With HSE12s, we obtain for the (100) face of Co1 Fe1 Pt1 (space group I4mm) (5.3 Å thin film) a WF of 4.48 eV.

With MACE-MPA-0 (machine-learned potential), we obtain for the (110) face of Mg1 Mn1 Pt1 Rh1 (space group F-43m) (6.5 Å thin film) a surface formation energy of 1.47 J/m2.

With MACE-MPA-0 (machine-learned potential), we obtain for Ir3 Mn1 (space group Pm-3m) a volume per atom of 14.1 Å3/atom.

Calculations on a neutral vacancy on the Ag sublattice (next to 6 Ag and 8 Ca) in Ag3 Ca4 Ge1 (space group R-3m) (32-atom cell, chemical potentials of the pure elements) with r²SCAN+SOC yield an E_f of 0.70 eV.